Computed values

Formula  System  Method  Remark  Vertical transition level for charge -2 to -1 above the VBM of 4H-SiC [eV]  Lattice relaxation energy following the vertical -2 → -1 transition [eV]  ΔQ (-1/-2) [amu^½ Å]
interstitial carbon close to the interface of SiO₂ with the (11̄00) face of 4H-SiC  0.6 Å into amorphous SiO₂ from interface 2, bonded to 1 O + 1 Si at charge +2 and to 3 Si at charge -2  HSE06  one site in one model; one charge is only metastable; includes a wider rearrangement of the stack; its rebonding leaves an atom further out short of a bond; the defect moves or rebonds away from this site; this method missed its lab check; includes rebonding  1.68  1.90  12.0